Ge3Se2O4 [P1] by SevenNet-0 (machine-learned potential) -> arithmetic mean of the Voigt and Reuss shear moduli 16.75 GPa, isotropic Young's modulus in the Voigt–Reuss–Hill (VRH) scheme 41.42 GPa, maximum zone-centre vibrational frequency of the computational cell 779.4 1/cm, ν (Hill average) 0.236, aggregate compressional wave velocity V_P 3.404 km/s, shear sound speed (polycrystalline) 2.001 km/s
La2Ni3AgSi4 [P-4m2], neutral Ag interstitial, 30-atom cell by r2SCAN -> DOS within ~0.4 eV of E_F 0.420 states/eV per atom
cubic Mg6Bi2N (magnesium bismuth nitride) [Fm-3m], Mg_Bi[0], supercell size: 36 atoms, reference: pure elements by r2SCAN -> energy of formation 0.62 eV
triclinic GaAl4As2Sb3 [P1], V_Sb[0] (next to 4 Al), simulation box of 40 atoms by r2SCAN -> total spin magnetic moment of the cell 1 μ_B, largest local magnetic moment (spin contribution) 0.223 μ_B
tetragonal intermetallic YV2Pd9 [P4/mmm], Ag_Pd (site 2 of 4), 1 out of 18 by r2SCAN -> total spin magnetic moment of the cell 5.964 μ_B, largest local magnetic moment (spin contribution) 1.713 μ_B
tetragonal intermetallic CaIrGa3 [I4mm], Ca_Ga[0] (8-fold site), simulation box of 25 atoms by optB88-vdW -> DOS within ~0.4 eV of E_F 0.465 states/eV per atom
monoclinic Ti6PtNiSi8 (titanium platinum nickel silicide) [Pm] by HISS -> DOS within ~0.4 eV of E_F 0.413 states/eV per atom
orthorhombic intermetallic ScTaCo2Bi2 [Pmn2_1], (110)-oriented surface, 7.7 Å thick film by r2SCAN -> IP 3.78 eV
tetragonal K2MnCl4Br2 [I4/mmm] by HSE06 -> lattice constant a 7.101 Å, lattice constant c 10.12 Å, density ρ 2.830 g cm⁻³, average nearest-neighbor distance 2.599 Å, closest atom–atom distance 2.272 Å
trigonal TiVPt3Si5 (titanium vanadium platinum silicide) [P3m1], Ag_Pt (site 3 of 3), 1 out of 9 by r2SCAN (remark: doubtful: two programs disagree under PBEsol) -> total spin magnetic moment of the cell 5.581 μ_B
VCrFe2 [F-43m], (110) surface, 4.0 Å film by AM05 -> DOS within ~0.2 eV of E_F 1.235 states/eV per atom, spin polarisation of the electronic states near the Fermi level 2.00 %, largest local magnetic moment (spin contribution) 1.721 μ_B
trigonal TaSi2 (tantalum silicide) [P3_112], Ru_Si, 1 out of 18 by PET-OMat-S (machine-learned potential) -> energy of substitution 1.22 eV
Y2MnPt3Al4 [C222], Cd substituting for Al (site 2 of 3), 1 in 12 by PBEsol -> DOS within ~0.4 eV of E_F 0.619 states/eV per atom, spin polarisation of the electronic states near the Fermi level -12.05 %, total spin magnetic moment of the cell 7.239 μ_B, largest local magnetic moment (spin contribution) 2.705 μ_B
monoclinic intermetallic FrTl2In [P2_1/m], V_In[0], simulation box of 32 atoms by HSE12s -> DOS within ~0.4 eV of E_F 0.440 states/eV per atom
rhombohedral AgTaO3 (silver tantalum oxide) [R-3c], Zr_Ta, 1 out of 8 by DD-PBE0 (remark: doubtful) -> total spin magnetic moment of the cell 1 μ_B
rhombohedral Ga6AsSb5 [R3], V_Ga[0] (site 2 of 4), supercell size: 24 atoms, reference: pure elements by N12 (remark: doubtful: it includes the strain energy of another functional's geometry) -> energy of formation 1.93 eV
rhombohedral intermetallic Nb3W3Mo2 [R-3m], V_Mo[0], supercell size: 32 atoms, reference: pure elements by PBEsol -> energy of formation 4.07 eV
LaInAl [P-6m2], neutral Al vacancy, 36-atom cell by PBEsol (remark: doubtful: the cell's symmetry or starting geometry may have kept it from a lower structure) -> average outward breathing displacement of the defect's nearest neighbours -0.098 Å, maximum atomic displacement in the host lattice 0.442 Å
InGa4As4Sb [Imm2], (100) surface, 8.3 Å film by r2SCAN+D3(BJ) -> E_surf 0.76 J m-2
trigonal intermetallic HfPdIn [P31m], Pb_In, 1 out of 9 by r2SCAN -> lattice constant a 7.586 Å, lattice constant c 3.450 Å, average distance from the impurity site to the 4 nearest atoms 2.784 Å, relative change in volume per atom 0.296 %
rhombohedral intermetallic Y2VIr3 [R-3m], Ir_V[0], simulation box of 24 atoms by r2SCAN -> DOS within ~0.4 eV of E_F 0.632 states/eV per atom
RbCaSb (rubidium calcium antimonide), (100) thin film, thickness of about 11 Å, with substitution of the outermost Ca by Ba by HSEsol -> computed E_gap 1.16 eV
rhombohedral HgZn4SeTe4 [R3m], (11-20)-oriented surface, 8.6 Å thick film by HISS -> computed smallest direct gap 2.496 eV
SmSF [P4/nmm], (100) surface, 3.9 Å film by HSE06 -> magnetic moment per atom 1.67 μB/atom